silver tantalate (R-3c), temperature: 300
functional: Boltzmann equation in PET-MAD, on a structure that the potential relaxed and DFT didn't
mean lattice thermal conductivity κ<sub>L</sub> at 300 K (BTE, machine learning potential): 6.67 W/(m K)
BTE-calculated κ<sub>latt</sub> in the direction of easiest heat flow at 300 K (ML interatomic potential): 7.27 W/(m K)
lattice thermal conductivity along the least conductive direction at 300 K (BTE, machine-learned potential): 6.38 W/(m K)
anisotropy factor κ<sub>lat</sub>(max)/κ<sub>lat</sub>(min) at T = 300 K from the BTE with MLIP force constants: 1.14
MLIP-BTE average κ<sub>lat</sub> at 300 K with no isotope scattering: 6.69 W/(m K)
average phonon broadening relative to mode frequency at 300 K from the BTE with a machine-learning force field: 3.4 %

sodium sulphide (P6<sub>3</sub>mc)
functional: r²SCAN
electronic dielectric constant: 3.52

MgPd<sub>2</sub>Sn (P6<sub>3</sub>/mmc)
functional: r²SCAN
integrated solar absorptance A<sub>sol</sub> of an optically flat surface: 31 %
Q<sub>LSP</sub> (−ε′/ε″) at 633 nm: 0.30
optical reflectivity at a wavelength of 633 nm: 54 %
visible light transmittance of a film 10 nm thick: 36 %
polarised reflectance contrast ΔR at 633 nm: 13 points
ratio of the two largest principal plasma energies (smaller/larger): 1

rock-salt lanthanum phosphide
functional: r²SCAN+rVV10
density ρ: 5.09 g/cm^3
decomposition energy ΔE<sub>d</sub> (compound minus competing phases): -237 meV atom⁻¹
crystal binding energy relative to isolated atoms: 5.71 eV atom⁻¹
electronic density of states at the Fermi level N(E<sub>F</sub>): 0.02 per eV per atom
experiment: density 5.18 g/cm³ (cubic, theoretical density), cohesive energy 1050 kJ/mol (heats of formation)

Pt<sub>3</sub>HgIn<sub>2</sub> (P6/mmm)
functional: r²SCAN+rVV10
density ρ: 13.84 g/cm^3
decomposition energy ΔE<sub>d</sub> (compound minus competing phases): 68 meV atom⁻¹
crystal binding energy relative to isolated atoms: 4.48 eV atom⁻¹
electronic density of states at the Fermi level N(E<sub>F</sub>): 0.34 per eV per atom

LuSn2 (Cmcm)
functional: PBEsol
superconducting coherence length in the clean limit: 2483 nm
λ<sub>ep</sub>⟨(ħω)²⟩: 63 meV²
London magnetic penetration depth of the defect-free crystal: 43 nm
logarithmic average phonon frequency ω<sub>log</sub>: 10.6 meV

NaLiY<sub>2</sub>O<sub>4</sub> (C2)
functional: r²SCAN
net magnetic moment μ: 0.0 μB per atom

Rb<sub>3</sub>CrN<sub>3</sub> (C2/m)
functional: HSE06
theoretical band gap: 1.8 eV

Cd<sub>7</sub>In<sub>2</sub>Te<sub>10</sub> (C2)
functional: r²SCAN+rVV10
density ρ: 5.74 g/cm^3
decomposition energy ΔE<sub>d</sub> (compound minus competing phases): 7 meV atom⁻¹
crystal binding energy relative to isolated atoms: 2.58 eV atom⁻¹

thallium bismuth telluride (R-3m)
functional: r²SCAN
maximum eigenvalue of the hole effective-mass tensor: 0.25 m0
VB1–VB2 splitting at the VBM: 1.08 eV
minimum energy separation to the next conduction band for states near the CBM: 0.54 eV
minimum splitting between the top two valence bands near the VBM: 0.62 eV
complexity factor for electrons calculated with the r²SCAN functional: 0.90

Pb2CoTaO6 (C2/m)
functional: r²SCAN+U
net magnetic moment μ: 0.0 μB per atom

ZrSnS<sub>4</sub> (P-3m1), gap: HSE06, wavelength: 589, thickness: 500
functional: r²SCAN+rVV10 with independent particles and HSE06's gap, where absorption reaches 1 per μm
remark: by direct transitions alone, 0.74 eV above the indirect gap
photon energy at which the absorption coefficient reaches 1 μm⁻¹: 2.50 eV